DFT results

Formula, Symmetry, Functional, Result
Al2CaMg2N4, Cm, PET-MAD-S 1.6 (machine-learned potential), volume 12 Å3/atom
Mg3Cu3Ge, R-3m, LDA (VWN), calculated band gap 0.0 eV